Computed values

According to DFT (r2SCAN), Pb4Zr2Sb2O13 in Imm2 (-3.6% uniaxial strain along [100]) has an atomic volume of 14 Å3/atom.

At the DFT (PBEsol) level, monoclinic Zr4Nb2CN5 in Pm shows a d_min(Nb–first shell) of 2.210 Å and a longest center-to-vertex distance in the Nb coordination polyhedron of 2.301 Å.

According to DFT (PBE), monoclinic CoPdGe2 in P2_1 (using the RuPdGe2 cell parameters) has a mean nearest-neighbour (NN) spacing of 2.400 Å and an avg. NN distance at the Co site (13 neighbors) of 2.824 Å.

At the DFT (PBE) level, trigonal Zn2Cd2HgSe5 in P3m1 shows a volumetric mass density of 5.744 g/cc, a mean nearest-neighbour (NN) spacing of 2.582 Å, a lattice parameter a of 4.251 Å, a unit cell dimension c of 35.13 Å and an avg. NN distance at the Zn site (4 neighbors) of 2.545 Å.

According to DFT (PBEsol), trigonal Mg2AsCl in P3m1 (-2.4% equibiaxial strain in (0001)) has a min. optical phonon freq. at Γ (imag. as negative) of 76.04 cm⁻¹.

At the DFT (PBEsol) level, rhombohedral LiHTa2O6 in R3 (remark: doubtful: it includes the strain energy of another functional's geometry) shows an E_form of -2.5 eV atom⁻¹.

According to DFT (PBE), hexagonal Ru2PdNiSi2 in P-6m2 has a lattice parameter a of 4.054 Å, a unit cell dimension c of 5.498 Å, a volumetric mass density of 8.983 g/cc and a mean nearest-neighbour (NN) spacing of 2.433 Å.

At the DFT (PBEsol) level, TiPdAgAl in F-43m (on the lattice of TiPdAgGa) shows a mean nearest-neighbour (NN) spacing of 2.704 Å and an avg. NN distance at the Al site (8 neighbors) of 2.704 Å.

At the optB88-vdW level, double perovskite Sr2ZnWO6 in P2_1/c shows a calculated minimum vertical band gap of 3.297 eV.

According to DFT (PBEsol), orthorhombic Mg14VGa in Amm2 has an E_form of 0.1 eV atom⁻¹.

According to rVV10, hexagonal TaWS4 in P-6m2 has a compression modulus of 58 GPa.

According to rev-vdW-DF2, Bi3V3N8 in Pm has a calculated minimum vertical band gap of 0.780 eV.